First-principles data

compound, space group, method, result
LuBiO4, "C2/c, no. 15", HSE06, theoretical band gap 2.3 eV
Cd4Zn2Se2Te3S, "P1, no. 1", HSE06, volume 29 Å³ per atom